{"formula": "S", "sg": "P3_221, No. 154", "xc": "PBEsol0", "theoretical smallest direct gap [eV]": 4.180}
{"formula": "PdNiCuSi", "sg": "I-4m2", "xc": "RPA@r2SCAN", "energy of formation [eV/atom]": -0.32}